Simulation summary

KGaW6Te6 (P-6)
functional: r²SCAN
D_calc: 8.90 g/cc
E_compound − E_competing phases: 86 meV per atom
cohesive energy per atom: 4.86 eV atom⁻¹

Cd3(SH)S2Cl (C2/c), (001) face
functional: r²SCAN+rVV10
remark: about 1.0 eV less on a face of like energy
semilocal ionization energy: 7.30 eV
depth of the conduction band minimum below the vacuum level in semilocal DFT: 5.20 eV

LiIO3 (Pnma), (110) face
functional: r²SCAN
E_surf: 0.33 J/m2

orthorhombic perovskite YInO3
functional: HSE06
calculated min. direct gap: 4.30 eV
D_calc: 6.49 g/cc
E_compound − E_competing phases: 57 meV per atom

Lu2O3 (Ia-3), neutral Lu vacancy
functional: r²SCAN
total magnetic moment difference (cell with one vacancy minus perfect cell): 1 μ_B

Ge2Si3 (P4_12_12)
functional: r²SCAN+rVV10
formation energy: 0.05 eV atom⁻¹

Na3Al2H9 (sodium aluminum hydride) (P6_3/m)
functional: r²SCAN+rVV10
E_compound − E_competing phases: 62 meV per atom

Mo3N4 (molybdenum nitride) (Pm-3m)
functional: PBEsol
formation energy: -0.31 eV atom⁻¹